Calculated properties

BaIr [Cmcm] / DFT-r2SCAN / volume 31.0 Å³/atom